Simulation summary

RuNbO4 (Cmmm, No. 65) (+2.4% biaxial strain parallel to (001), zero out-of-plane strain) was studied in MACE-MPA-0 (machine-learned potential), where its strain energy equals 15.46 meV/atom and its mean biaxial stress (tension positive) equals 8.468 GPa.

YSc2InN4 (Pmmm, No. 47) was studied in vdW-DF (remark: doubtful), where its harmonic average of the effective mass of holes over crystal directions equals 0.699 mₑ.

Li2LuBiS4 (C2/m) was studied in RPBE, where its computed bandgap energy equals 2.1 eV.

TaWMo2 (P2/m, No. 10) was studied in PET-MAD-S 1.6 (machine-learned potential), where its bulk modulus B equals 196 GPa.

Hf2SnC MAX phase (P63/mmc, No. 194) was studied in DFT-PBE, where its cell volume per atom equals 18 Å^3/atom.

In6N5P (Cm, No. 8) was studied in PET-OMat-S (machine-learned potential), where its G_VRH equals 43.66 GPa, its Young's modulus E in the Hill approximation equals 114.8 GPa, its Poisson's ratio ν_H in the Hill approximation equals 0.315, its Vickers hardness (empirical model) equals 6.592 GPa, its longitudinal sound speed in the polycrystalline material equals 5.091 km/s and its transverse elastic wave velocity in the polycrystal equals 2.648 km/s.

CsTlAs2F12 (P-1, No. 2) was studied in DFT-PBEsol, where its computed minimum vertical band gap equals 4.276 eV.

Within DFT-PBEsol, ScNi5 (P6/mmm, No. 191) (-0.8% uniaxial deformation along [0001]) is found to have a computed bandgap energy of 0.0 eV.

In2Ga2AlN5 (C2221, No. 20) was studied in DFT-PBE, where its harmonic average of the effective mass of holes over crystal directions equals 0.269 mₑ and its energy relative to the Imm2 ordering equals -0.704 meV/atom.

Within DFT-PBEsol, FeNiCl4 (Cmmm, No. 65) is found to have a net spin moment of 0.4 μB/atom.

Ti3VO6 (R3, No. 146) was studied in DFT-PBEsol (remark: doubtful), where its near-Fermi-level density of states (DOS, window half-width ≈ 0.2 eV) equals 0.277 states/eV per atom and its spin polarisation of the electronic states near the Fermi level equals -40.41 %.

Au4InSb (F-43m, No. 216) (P = 8 GPa) was studied in DFT-PBEsol, where its lattice constant a equals 7.704 Å, its ρ equals 14.88 g cm⁻³, its average nearest-neighbor distance equals 2.880 Å, its minimum distance from Sb to its nearest neighbors equals 3.194 Å, its maximum distance from Sb to its first-shell neighbors equals 3.336 Å and its volume strain ε_V equals -5.527 %.

C-type La2O3 (biaxial ε_∥ = +1.6%, (111) plane) was studied in DFT-PBEsol, where its strain energy equals 5.366 meV/atom and its mean biaxial stress (tension positive) equals 2.929 GPa.

Within SevenNet-l3i5 (machine-learned potential), ScVNi2 (P4/mmm, No. 123) is found to have a G_VRH of 39.90 GPa, a Young's modulus E in the Hill approximation of 110.6 GPa, a C11 of 179.5 GPa, a C12 of 137.7 GPa, a C13 of 153.1 GPa and a C33 of 244.1 GPa.

Within DFT-PBEsol, Sn2SeTe (Cm) is found to have a cell volume per atom of 29 Å^3/atom.

Within DFT-PBE, Cs2Sr8Si3S5 (Fmm2) is found to have a cell volume per atom of 33 Å^3/atom.

Within PW91, L11 CuNi is found to have a net spin moment of 0.0 μB/atom.

Within DFT-PBEsol, GaZnAlO4 (R3m, No. 160) (in the ScZnAlO4 lattice) is found to have a computed bandgap energy of 1.5 eV.

SnSi7C8 (Cm, No. 8) (-4.5% uniaxial deformation along [001]) was studied in PET-OMat-S (machine-learned potential), where its strain energy equals 28.30 meV/atom and its axial stress under uniaxial loading (tensile positive) equals -18.12 GPa.

TiSn2GeO8 (P-1, No. 2) was studied in PW91, where its computed minimum vertical band gap equals 2.211 eV.

SiCO4 (Cmmm) (at 2 GPa) was studied in PBE+D3(BJ), where its maximum distance from O to its first-shell neighbors equals 1.670 Å and its volume strain ε_V equals -2.914 %.

Within MACE-MPA-0 (machine-learned potential), InGa2P3 (I-4m2, No. 119) (ε = -3.6% along [100], all other strain components zero) is found to have a strain energy of 13.01 meV/atom and an axial stress under uniaxial loading (tensile positive) of -5.185 GPa.

VMoTe4 (P-6m2, No. 187) (in the TaMoTe4 lattice) was studied in rev-vdW-DF2, where its net spin moment equals 0.1 μB/atom.

TiNiCo2Si2 (P21/c) was studied in DFT (LDA), where its computed bandgap energy equals 0.0 eV.